First-principles data

Crystal  Symmetry  System  expt.  Functional  Remark  Electron effective mass m* [m₀]
ordered Hf0.25Ti0.75O2  #12  strained +2.4% in shear between [001] and [010]  -  PBE  doubtful  0.97
ordered Ge0.1Si0.9  #82  -  -  PBE  doubtful  0.27
HgCd2BeTe4  #6  under biaxial strain of -1.5% in the (010) plane  -  AM05  -  0.07
cubic gallium(III) nitride  -  -  electron mass = 0.15 m_e (zincblende, band edge)  r2SCAN  -  0.17
Zr2PbBaO6  #25  under biaxial strain of +1% in the (001) plane  -  PW91  doubtful  0.67
InBN2  #115  -  -  LDA  -  0.19
AlCdY3S7  #173  under biaxial strain of +1.5% in the (0001) plane  -  PBE  -  0.56
Mg3Cd3SeTe5  P3m1  +3% shear strain between [11-20] and [1-100]  -  PBEsol+D3(BJ)  -  0.11
ordered Ge0.4375Si0.5625  #6  under biaxial strain of +2.4% in the (010) plane  -  PBEsol  doubtful: the gap is so narrow that the bands may be inverted  0.25
ordered Sn0.25Ge0.75O2  #65  +2.4% strain along the [010] axis, no transverse cell relaxation  -  revPBE+D3(BJ)  -  0.18
AlBN2  P-4m2  +1% biaxial strain in the (100) plane  -  PBEsol  -  0.42
Cu2MgO4  #88  at a pressure of 1.5 GPa  -  PBE  -  2.28
lead zirconium oxide (PbZrO3)  #62  -  -  PBEsol  -  0.38
MoSeTe  #187  -  -  r2SCAN  -  0.71
double perovskite AlSr2SbO6  -  -  -  PBE  -  0.28
ordered Ba0.5Ca0.5SnO3  #123  -  -  PBE+U  -  0.14
SnTiPb2O6  #107  under biaxial strain of +1.5% in the (001) plane  -  r2SCAN  -  0.70
chalcopyrite magnesium silicon arsenide  -  -  -  r2SCAN  -  0.35
ordered In0.5Ga0.5S  #187  -  -  vdW-DF-cx  -  0.15
LuLa3O6  #8  -  -  BLYP+D3(BJ)-ATM  doubtful  2.32
wurtzite GaP  P63mc  -1.5% biaxial strain in the (0001) plane, other dimensions held  unstrained GaP (zincblende, F-43m): electron mass = 0.35 m_e (X minimum)  RPBE  doubtful  0.34
InGa2Al3P6  Cm  +1.6% uniaxial strain along [001], other dimensions held  -  PBEsol  -  0.34
WSnNa6O8  #3  -  -  PBEsol  doubtful  0.96
chromium monoxide (CrO)  #131  under biaxial strain of -0.8% in the (001) plane  -  r2SCAN  -  0.92
ZrLu4O4Se4  #12  -  -  PBEsol  -  0.26
calcium carbonate (CaCO3)  #62  under biaxial strain of -1.6% in the (001) plane  -  LDA  -  1.24
ordered AlP0.875As0.125  #160  -  -  LDA  -  0.31
aluminium niobate (AlNbO4)  #115  -  -  PBE  doubtful  0.72
sodium lanthanum titanate (NaLaTi2O6)  #38  -  -  r2SCAN  -  0.86
Al5AgS8  #216  at a pressure of 6 GPa  -  PBE  -  0.25
Nb2HfGeO8  #8  -  -  LDA  -  0.94
Pt2SnS2Te3Se  -  2D slab, uniaxial ε = -2.4% along the shortest lattice translation  -  r2SCAN+rVV10  -  0.81